trigonal VMoN2(10-10) surface in P-3m1 (thickness t = 7.2 Å) was studied in r2SCAN meta-GGA, where its vacuum work function equals 4.42 eV.

The (11-20) surface of hexagonal MoP (molybdenum phosphide) in P-6m2 (thickness t = 11.2 Å) was studied in DFT (PBE), where its vacuum work function equals 4.65 eV.

Within DFT (PBEsol), the (11-20) surface of LiOsO3 in R-3c (10.2 Å film) is found to have a vacuum work function of 5.24 eV.

Within DFT-LDA, tetragonal YTiGe(100) surface in P4/nmm (thickness t = 8.0 Å) is found to have a vacuum work function of 3.61 eV.

The (110) surface of MnFePdNi in Pmm2 (4.3 Å film) was studied in DFT (PBEsol), where its vacuum work function equals 4.68 eV.

Within DFT-LDA, the (111) surface of delta-TiH2 in Fm-3m (23.0 Å film) is found to have a vacuum work function of 4.63 eV.

orthorhombic MoGeSi(001) surface in Cmcm (thickness t = 9.3 Å) was studied in optB88-vdW, where its vacuum work function equals 4.28 eV.

trigonal LiMg2(10-10) surface in P-3m1 (thickness t = 10.9 Å) was studied in DFT (PBE), where its vacuum work function equals 2.96 eV.